Simulation summary

formula	symmetry	case	method	remark	result	expt.
S4SnTi	Imma, no. 74	In atom occupying a Sn lattice site, 1 in 6	DFT-r2SCAN	-	substitution energy 0.20 eV	-
(10-10) Ag3AsCa3P2 surface	P-62m, no. 189	12.1 Å film	DFT-PBEsol	-	⟨dNN⟩ 2.683 Å; z_max − z_min of the slab's atomic positions 11.02 Å; shortest interatomic distance d_min 2.507 Å	-
(110) tetragonal AGS surface	-	8.2 Å film	vdW-DF	-	calculated band-gap energy 1.76 eV	bulk AgGaS2 (chalcopyrite, I-42d): band gap 2.55 eV
(100) matlockite-type praseodymium oxychloride surface	-	4.0 Å film	rSCAN	-	ionisation energy 5.32 eV	-
Ag3I4Na	P-43m, no. 215	-	DFT-PBEsol	-	cell parameter a 6.601 Å; volumetric mass density 4.931 g/cc; ⟨dNN⟩ 2.836 Å; mean bond length at the Na site for 4-fold coordination 3.011 Å	-
ordered In0.5Ga0.5AlO3	P1, no. 1	-	DFT-PBEsol	doubtful: it relaxed to a cell whose proportions differ from the given one's by over 8%	conduction-band effective mass 0.29 m_0	-
ThS	Fm-3m	(110) surface, 10.0 Å film	DFT-PBEsol	-	N(E) within ~0.2 eV of EF 0.932 states/eV per atom	-
(100) Co2NiSi6 surface	I4/mmm, no. 139	7.5 Å film	DFT-PBEsol	-	D(EF) 0.548 states/eV per atom	-
CoNiSi4	R-3m, no. 166	Ga atom occupying a Co lattice site, 1 in 4	DFT-PBE	doubtful: it includes the strain energy of another functional's geometry	substitution energy 3.52 eV	-
(10-10) GeMo surface	P6/mmm, no. 191	15.6 Å film	revPBE	-	electron work function 4.00 eV	-
GaAlNAs	P3m1	-	DFT-PBEsol	-	N(E) within ~0.2 eV of EF 0.103 states/eV per atom	-
titania(B)	C2/m, no. 12	(100) face, 11.8 Å film	DFT-PBEsol	-	ionisation energy 7.55 eV	TiO2 (phase not stated): ionisation energy 7.3 eV